Computed values

DFT-r2SCAN gives an In atom (bonded to 5 O at 2.04 to 2.64 Å) in InGaZnO4 (amorphous, low density, 5.24 g/cm³) (non-defective cell, melt-quench realization 4) (remark: such values missed their lab check, which had only other elements; a learned potential made the glass) a quadrupole coupling C_Q of ¹¹⁵In of -269 MHz and a field-gradient asymmetry η of 0.78.